Q: What does HSE give for the (001) surface of FeZn2 (I4_1/amd) (10.9 Å film)?
A: The electronic DOS in a window of about ±0.2 eV centered on the Fermi energy is 0.256 states/eV per atom, the spin polarization near EF is 8.21 % and the largest local magnetic moment (spin contribution) is 2.987 Bohr magnetons.

Q: What does HSE give for the (010) surface of CaRhZn (Pnma) (13.1 Å film)?
A: The electronic DOS in a window of about ±0.2 eV centered on the Fermi energy is 0.328 states/eV per atom.

Q: What does r²SCAN give for BaSrPt (P3m1)?
A: The electronic DOS in a window of about ±0.2 eV centered on the Fermi energy is 0.409 states/eV per atom.

Task: estimate the GGA-PBEsol result for the (101) surface of LaY4Ag (P4/mmm) (10.4 Å film).
Answer: electronic DOS in a window of about ±0.2 eV centered on the Fermi energy 1.507 states/eV per atom

Task: estimate the r2SCAN+SOC result for the (11-20) surface of RhPt2Ga2 (P-3m1) (8.2 Å film).
Answer: electronic DOS in a window of about ±0.2 eV centered on the Fermi energy 0.474 states/eV per atom

Task: estimate the DFT-LDA result for the (010) surface of Zn2SnAs3 (Cc) (18.3 Å film).
Answer: electronic DOS in a window of about ±0.2 eV centered on the Fermi energy 0.443 states/eV per atom

Q: What does GGA-PBEsol give for a (110) slab of MgZrNi2 (about 9 Å thick, with In for the outermost Mg)?
A: The electronic DOS in a window of about ±0.2 eV centered on the Fermi energy is 0.689 states/eV per atom.

Q: What does GGA-PBEsol give for the (101) surface of Ti2V2Ir (I4/mmm) (11.9 Å film)?
A: The electronic DOS in a window of about ±0.2 eV centered on the Fermi energy is 1.000 states/eV per atom.

Task: estimate the HSEsol result for the (100) surface of BaMg2AuSi (I4mm) (4.5 Å film) (remark: doubtful).
Answer: electronic DOS in a window of about ±0.2 eV centered on the Fermi energy 0.480 states/eV per atom

Q: What does OFR2 give for a (101) slab of Sc2Sb (about 7 Å thick, with Cu for the outermost Sc)?
A: The electronic DOS in a window of about ±0.2 eV centered on the Fermi energy is 0.359 states/eV per atom.

Task: estimate the r2SCAN+D3(BJ)-ATM result for the (100) surface of LaAg2Al2 (P4/nmm) (11.0 Å film).
Answer: electronic DOS in a window of about ±0.2 eV centered on the Fermi energy 0.659 states/eV per atom

Task: estimate the r2SCAN-L result for Mg4IrPtAl2 (P-6m2).
Answer: electronic DOS in a window of about ±0.2 eV centered on the Fermi energy 0.439 states/eV per atom

Task: estimate the r²SCAN result for the (11-20) surface of beta-niobium hemicarbide (5.4 Å film).
Answer: electronic DOS in a window of about ±0.2 eV centered on the Fermi energy 0.924 states/eV per atom

Task: estimate the GGA-PBEsol result for CaPd2SiP (I4mm).
Answer: electronic DOS in a window of about ±0.2 eV centered on the Fermi energy 0.444 states/eV per atom, modulus of rigidity (Hill average) 46.73 GPa, Young's modulus (Voigt–Reuss–Hill average) 124.6 GPa, elastic constant C11 189.9 GPa, elastic constant C12 59.01 GPa and elastic constant C13 108.5 GPa

Q: What does GGA-PBEsol give for the (110) surface of Ni2GaSi (P4/mmm) (7.9 Å film)?
A: The electronic DOS in a window of about ±0.2 eV centered on the Fermi energy is 0.512 states/eV per atom.

Task: estimate the HISS result for the (010) surface of FeCoSi (Pnma) (5.6 Å film).
Answer: electronic DOS in a window of about ±0.2 eV centered on the Fermi energy 0.123 states/eV per atom, spin polarization near EF 85.78 % and largest local magnetic moment (spin contribution) 3.219 Bohr magnetons

Q: What does v2-sregTM give for the (001) surface of Mg4In4Sn (I4/mmm) (4.4 Å film)?
A: The electronic DOS in a window of about ±0.2 eV centered on the Fermi energy is 0.503 states/eV per atom.

Q: What does HSE give for the (111) surface of YbIn3 (Pm-3m) (13.2 Å film)?
A: The electronic DOS in a window of about ±0.2 eV centered on the Fermi energy is 0.494 states/eV per atom.

Q: What does DFT-LDA give for the (10-11) surface of BaSi2 (P6/mmm) (8.7 Å film)?
A: The electronic DOS in a window of about ±0.2 eV centered on the Fermi energy is 0.432 states/eV per atom.

Q: What does HLE17 give for WSeTe (C2/m)?
A: The electronic DOS in a window of about ±0.2 eV centered on the Fermi energy is 0.258 states/eV per atom.

Q: What does r²SCAN give for the (10-10) surface of TaRu5 (P-62m) (8.2 Å film)?
A: The electronic DOS in a window of about ±0.2 eV centered on the Fermi energy is 1.228 states/eV per atom.

Q: What does rVV10 give for the (0001) surface of NbRu3 (P6_3/mmc) (8.7 Å film)?
A: The electronic DOS in a window of about ±0.2 eV centered on the Fermi energy is 1.001 states/eV per atom.

Task: estimate the GGA-PBEsol result for the (10-10) surface of Sc3CoAl3Sn2 (P-62m) (6.0 Å film).
Answer: electronic DOS in a window of about ±0.2 eV centered on the Fermi energy 0.695 states/eV per atom

Q: What does r²SCAN give for the (010) surface of SrZn2Sn2 (P21/m) (9.0 Å film)?
A: The electronic DOS in a window of about ±0.2 eV centered on the Fermi energy is 0.293 states/eV per atom.

Task: estimate the HSE result for Fr2BiF6 (P-3m1) (remark: doubtful: the average over energy may be far from the value at the Fermi level itself, and can even change the other way).
Answer: electronic DOS in a window of about ±0.2 eV centered on the Fermi energy 0.561 states/eV per atom

Q: What does r²SCAN give for TaNb6Mo2 (C2/m)?
A: The electronic DOS in a window of about ±0.2 eV centered on the Fermi energy is 1.039 states/eV per atom.

Q: What does GGA-PBEsol give for NaLi2CrO4 (I-42m)?
A: The electronic DOS in a window of about ±0.2 eV centered on the Fermi energy is 0.527 states/eV per atom, the spin polarization near EF is 100 %, the modulus of rigidity (Hill average) is 24.86 GPa, the Young's modulus (Voigt–Reuss–Hill average) is 64.75 GPa, the elastic constant C11 is 129.1 GPa and the elastic constant C12 is 37.02 GPa.

Q: What does GGA-PBEsol give for the (11-20) surface of SrYZn2Ga2 (P-3m1) (4.4 Å film) (remark: doubtful)?
A: The electronic DOS in a window of about ±0.2 eV centered on the Fermi energy is 0.718 states/eV per atom.

Task: estimate the PBEsol+SOC result for Pd5Ni (P4/mmm).
Answer: electronic DOS in a window of about ±0.2 eV centered on the Fermi energy 1.772 states/eV per atom, largest local magnetic moment (spin contribution) 0.880 Bohr magnetons and maximum on-site orbital magnetic moment (absolute value) 0.081 Bohr magnetons

Task: estimate the BEEF-vdW result for Ga4N3P (R3m).
Answer: electronic DOS in a window of about ±0.2 eV centered on the Fermi energy 0.056 states/eV per atom

Task: estimate the GGA-PBEsol result for the (110) surface of Mg3Y2 (P4/mmm) (7.9 Å film).
Answer: electronic DOS in a window of about ±0.2 eV centered on the Fermi energy 1.081 states/eV per atom

Q: What does LDA (VWN) give for the (001) surface of B19 WIr (4.8 Å film)?
A: The electronic DOS in a window of about ±0.2 eV centered on the Fermi energy is 0.956 states/eV per atom.